| crystal | space group | case | functional | remark | result |
|---|---|---|---|---|---|
| wurtzite AlN | P63mc | O migration by the vacancy mechanism, path: the lowest for long-range travel within one plane, on N's site, paired with a vacancy of N, charge +2 | DFT-r2SCAN | the pair may not be bound; a doubtful electronic state; not checked against measurements | diffusion energy barrier 4.42 eV |
| non-crystalline InGaZnO4 | - | In atom (bonded to 5 O and 1 H; to 6 O without the defect; 2.18 Å from the defect) at an O vacancy holding two H (charge +2; as one H on metal and a hydroxyl; the missing O was bonded to 3 In and 1 Zn; nearest metals In at 2.0 Å, In at 2.3 Å, In at 2.4 Å, Zn at 2.4 Å and Zn at 3.0 Å) | HSE06 on r²SCAN geometries | such values missed their lab check, which had only other elements; a learned potential made the glass | ¹¹⁵In nuclear quadrupole coupling constant (C_Q) 213 MHz |
| 4H-silicon carbide | - | As–vacancy complex (As_Si–Va_Si), 4H polytype, charge -2, spin 1/2, on the quasi-cubic site of Si and the quasi-cubic site of Si, about C1 symmetry, nucleus: C with 3 Si at 1.83 to 1.84 Å, with the most spin | DFT-HSE06 | - | smallest-magnitude principal value of the ¹³C hyperfine tensor 55.6 MHz; principal ¹³C hyperfine coupling constant of intermediate magnitude 55.8 MHz; largest-magnitude principal component of the carbon-13 HFC tensor 232 MHz; core-polarization correction to the ¹³C Fermi-contact hyperfine coupling -67.5 MHz |
| HfO2 | Pca21 | F migration by the interstitial mechanism, path: the lowest for long-range travel along one line, charge -1 | DFT-r2SCAN | not checked against measurements | lowest principal value of the migration dipole tensor, P_saddle − ⟨P_ground⟩ with the ground state averaged over its orientations (positive when it dilates the lattice) -8.9 eV; intermediate principal value of the saddle-point elastic dipole tensor relative to the orientation-averaged ground state (positive = expansive) -0.9 eV; largest principal value of the saddle-point elastic dipole tensor relative to the orientationally averaged ground-state dipole tensor (positive for lattice expansion) 10.6 eV |
| quartz (silica) | P3221 | B–Hf complex (B_Si–Hf_Si), net charge -1 e | DFT-r2SCAN | such values missed their lab check | initial-state O 1s core-level shift ΔEB with respect to the perfect crystal for the atom at 0.7 Å from the defect centre -2.23 eV; initial-state O 1s core-level shift ΔEB with respect to the perfect crystal for the atom at 2.0 Å from the defect centre -1.90 eV; initial-state O 1s core-level shift ΔEB with respect to the perfect crystal for the atom at 2.5 Å from the defect centre -1.99 eV; initial-state O 1s core-level shift ΔEB with respect to the perfect crystal for the atom at 2.6 Å from the defect centre -1.28 eV; initial-state O 1s core-level shift ΔEB with respect to the perfect crystal for the atom at 2.7 Å from the defect centre -1.96 eV; initial-state O 1s core-level shift ΔEB with respect to the perfect crystal for the atom at 2.9 Å from the defect centre -1.28 eV |
| HNEt2 adsorbed on Ru(0001), with a full layer of H in fcc hollows | - | undissociated, 0.99 molecules/nm² | r²SCAN+rVV10 | not checked against measurements | energy of adsorption, negative when adsorption is favorable -0.64 eV |
| Al substituting for one Mo atom 0.7 Å beneath the stepped Mo(321) surface | - | - | RPBE on rescaled rev-vdW-DF2 geometries | the same calculation in rev-vdW-DF2 missed its lab check on pure metals | reaction energy ΔE for host + Al(s) → Al-substituted host + Mo(s) -1.21 eV; ΔE_seg (this site minus the equivalent site at 4.0 Å depth) -0.71 eV |
| chlorine-on-oxygen substitutional defect in Ga2O3 (amorphous) | - | O site, d(Ga–O) = 1.90, 1.90, 1.98 Å in the defect-free cell | HSE06 (relaxed in HSE06) | a learned potential made the glass; not checked against measurements; one site in one model | (+/-) CTL below the CBM -0.20 eV |
| Si(111):H with one H per top Si | - | etch step (*Si)3SiH + CF2(g) → (*Si)2SiH-CF2-*Si (CF2 inserting into the Si-Si back bond), surface unit cell of 1.15 nm² | HSE06-D3(BJ)//r²SCAN+rVV10 | r2SCAN+rVV10 missed its lab check on barriers | Ea from the adsorbed state 0.65 eV; energy of the TS referenced to the separated reactants 0.54 eV; activation barrier in the reverse direction 1.66 eV; overall energy barrier (largest energy rise from any state to any later state) 0.65 eV |
| amorphous Si3N4 with 4.3 NH2 and 4.3 NH per nm² | - | reaction [C3H6Cl2Si]H* + RuO4 → [C3H6Cl2Si]ORuO2(OH)* at a full inhibitor layer of trichloro(propyl)silane (bound by Si(nPr)Cl3 + H* → SiC3H7Cl2* + HCl; 2.6 per nm²), 1.16 nm² cell, gas at 10 Pa | transition-state theory on optB88-vdW//r²SCAN+rVV10 | not checked against measurements; its edge-sharing tetrahedra may be unusually reactive; one patch of a glass that a learned potential made; the slab has a lower form; with estimated vibrations | log10 of the net rate per site in s⁻¹ at 150 °C, for this reaction in the absence of competing ones -6.8; log10 of the net rate per site in s⁻¹ at 250 °C, for this reaction in the absence of competing ones -5.5; log10 of the net rate per site in s⁻¹ at 350 °C, for this reaction in the absence of competing ones -6.0 |
| bare (100) face of TiN | - | reaction GaMe3 → C3H8Ga* + H* (by C-H scission, with the H going to the surface's N; GaMe3 = trimethylgallium), 1.16 nm² supercell, gas pressure 10 Pa | transition-state theory on r²SCAN+rVV10 | this method missed its lab check on sticking probabilities; with estimated vibrations | log10 of the attempt frequency for reaction from the adsorbed state in s⁻¹ at 250 °C 13.4; base-10 logarithm of the unimolecular rate constant from the adsorbed state in s⁻¹ at 250 °C 0.9 |
| ruthenium aluminide | Pm-3m | under uniaxial strain perpendicular to (100), in-plane lattice parameters fixed | DFT-r2SCAN | run without spin, though a magnetic state lies lower at the highest stress | Cauchy stress at 1.2% tensile strain 3.97 GPa; Cauchy stress at 3% tensile strain 9.34 GPa; Cauchy stress at 6% tensile strain 16.9 GPa; Cauchy stress at 9% tensile strain 23.1 GPa; Cauchy stress at 12% tensile strain 28.2 GPa; Cauchy stress at 15% tensile strain 32.3 GPa |
| SiCl(CH3)3* → Si(CH3)3* + Cl* on Cu(111) | - | - | r²SCAN+rVV10//rev-vdW-DF2 | the same calculation in rev-vdW-DF2 missed its lab check | barrier height from the adsorbed reactant to the transition state 0.97 eV; transition-state energy referenced to the vapor-phase reactant 0.38 eV |
| the reaction SiHCl2* → SiHCl* + Cl* on Co/Si-terminated CoSi2(110) | - | - | rev-vdW-DF2 | not checked against measurements | reaction energy relative to isolated adsorbed species, without coadsorbate interactions -0.01 eV |
| gas-phase reaction CH3CH2SH + SiH(NH2)3 → H2 + Si(NH2)3(SCH2CH3) | - | second reactant: a molecular model of a hydride on nitride; surface modeled: silicon nitride | CCSD(T)//ωB97X-D3(BJ) | not checked against measurements | ΔH_rxn at 298 K -55.0 kJ/mol |
| a free-standing (011) film of 8 cation layers cut from polar orthorhombic (Pca21) Hf0.5Zr0.5O2 | - | polar axis c, Hf and Zr in alternate planes, with 4 H2O taken up on each face and 1 × (H⁺ taken off on the positive face and H⁺ added on the negative face) per 37 Å² cell | PBEsol on r²SCAN+rVV10 geometries | not checked against measurements; some molecules are loosely bound and turn easily; sensitive to the arrangement of H | vacuum-level shift on going from the negatively to the positively polarised face 1.19 eV |